Computed values

compound; symmetry; theory; remark; harmonic mean of the directional hole effective masses [m₀]
CsScBiH; P3m1, trigonal; r2SCAN+D3(BJ)-ATM; doubtful; 2.209